Simulation summary

* ordered Cd<sub>0.2</sub>Hg<sub>0.4</sub>Zn<sub>0.4</sub>Te(100) surface in No. 119, 6.7 Å thin film: HISS IP 5.7 eV
* Al<sub>4</sub>Mo<sub>2</sub>Sc(101) surface in No. 139, 4.1 Å thin film: DFT-PBEsol work function φ 4.5 eV
* GaHg<sub>2</sub>AgSe<sub>3</sub>S in No. 8: DFT-r2SCAN volume 26 Å3/atom
* ordered Ga<sub>0.25</sub>Al<sub>0.75</sub>As<sub>0.25</sub>Sb<sub>0.75</sub> in No. 156: r2SCAN+SOC (remark: doubtful: it includes the strain energy of another functional's geometry) formation energy from the elements -0.3 eV atom⁻¹